HSE06 ΔSCF on r²SCAN+rVV10 geometries run on NH2/NH-terminated β-Si3N4(0001) with 6.0 NH2 nm⁻² and 6.0 NH nm⁻², Si atom (in C4H13N2Si; bonded to H and 2 N, and to N of the surface) of the adsorbed product of the step N-H* + SiH(NMe2)3 → N-SiH(NMe2)2* + HNMe2, coverage = 0.67/nm2 (remark: its lab check passed, but had no case like this; the product may have lower forms) finished: Si 2p3/2 core ionization energy (relative to the vacuum level of the surface with no adsorbate, calibrated using one experimental peak) = 105.14 eV, XPS chemical shift of Si 2p3/2 from the substrate component = 0.47 eV
RPBE ΔSCF on r²SCAN+rVV10 geometries run on clean Ir(111), Si atom (in C3H9Si; bonded to 3 C, and to Ir of the surface) of reacted SiHMe3 (split into C3H9Si (on Ir) and H (on Ir)), coverage = 0.98/nm2 (remark: its lab check passed, but had no case like this; other products may be lower) finished: binding energy of the Si 2p3/2 photoemission line (zero at the Fermi level, calibrated using one measured line) = 99.05 eV
RPBE ΔSCF on r²SCAN+rVV10 geometries run on (111)-oriented CoSi2 with a bare surface ending in the atomic planes Si, Co, Si, surface Si atom (bonded to 3 Co and Si, and to N of the adsorbate; 0.1 Å above the adsorbate-free surface's top heavy atom) beside reacted SiH2(NHtBu)2 (split into C8H21N2Si (on Co and Si) and H (on Co and Si)), coverage = 0.91/nm2 (remark: its lab check passed, but had no case like this; other products may be lower) finished: binding energy of the Si 2p3/2 photoemission line (zero at the Fermi level, calibrated using one measured line) = 99.61 eV, XPS chemical shift of Si 2p3/2 from the substrate component = 0.11 eV
r²SCAN ΔSCF on r²SCAN+rVV10 geometries run on α-cristobalite SiO2(101) with 4.9 single silanols per nm², Si atom (in Cl4Si2; bonded to 3 Cl and Si) of the adsorbed product of the step O-Si(SiCl3)Cl2* + H → O-Si(SiCl3)Cl* + HCl (earlier: Si2Cl6 binds at O-H and loses Cl as HCl; SiCl3 = trichlorosilyl), coverage 0.61 per nm² (remark: its lab check passed, but had no case like this; the product may have lower forms) finished: Si 2p3/2 core ionization energy (relative to the vacuum level of the surface with no adsorbate, calibrated using one experimental peak) = 108.38 eV, XPS chemical shift of Si 2p3/2 from the substrate component = -0.27 eV, initial-state term of ΔEB(Si 2p3/2) relative to the substrate line = 0.67 eV, Si 2p3/2 XPS shift due to final-state effects, measured from the substrate's own peak = -0.94 eV